DFT results

rev-vdW-DF2 gives SiOCH(CH2N(CH3)2)(CH3) adsorbed on Ni/Si-terminated NiSi(010) (axes b < a < c) a q_Bader(ads) of 0.18 e, a work function change upon adsorption at one adsorbate per 1.16 nm² of -1.36 eV and an upper end of the adsorbate's harmonic vibrational spectrum of 3058 cm-1.

r2SCAN+rVV10 predicts that GaEt3 adsorbed on Si(100)-(2×1), with one NH2 and one H on each dimer, and every NH2 on the same side of the row (coverage 0.85 per nm², intact) has a total Bader charge summed over the adsorbate atoms, net of nuclear charge of -0.11 e and a VL shift upon adsorption of 0.68 eV.

rev-vdW-DF2 predicts that adsorbed Ir(CH3C(O)CC(CH3)O)(C2H4)2 on the (111) surface of iridium (remark: some starts fell apart, so it may be short-lived) has a q_Bader(ads) of -0.47 e, a work function change upon adsorption at one adsorbate per 1.61 nm² of -1.08 eV and an upper end of the adsorbate's harmonic vibrational spectrum of 3108 cm-1.

rev-vdW-DF2 predicts that adsorbed HI on Mo(110) with preadsorbed Br at 6.2 atoms/nm² (1.12 nm² cell) has a q_Bader(ads) of -0.05 e, a work function change upon adsorption, ΔΦ of -0.18 eV and an upper end of the adsorbate's harmonic vibrational spectrum of 1593 cm-1.

rev-vdW-DF2 gives ZrCl2 adsorbed on Si-terminated ZrSi2(021) (axes c < a < b) a q_Bader(ads) of 0.39 e, a work function change upon adsorption at one adsorbate per 0.92 nm² of 0.37 eV and an upper end of the adsorbate's harmonic vibrational spectrum of 370 cm-1.

r2SCAN+rVV10 predicts that Pt(acac)2 adsorbed on hydroxylated α-Al2O3(0001), with 15.3 bridging OH per nm² (coverage 0.73 per nm², intact) has a total Bader charge summed over the adsorbate atoms, net of nuclear charge of 0.03 e and a VL shift upon adsorption of 0.24 eV.

r2SCAN+rVV10 predicts that HfCp2Cl2 adsorbed on TiN(111), with a full layer of O in the places of the next N, and H on one O in three (coverage 1.08 per nm², intact) (remark: an idealized termination) has a total Bader charge summed over the adsorbate atoms, net of nuclear charge of 0.04 e and an adsorption-induced work function change of 0.38 eV.

r2SCAN+rVV10 predicts that AlMe2Cl adsorbed on a free monolayer of MoSe2 (coverage 0.66 per nm², intact) has a total Bader charge summed over the adsorbate atoms, net of nuclear charge of -0.01 e and a VL shift upon adsorption of 0.32 eV.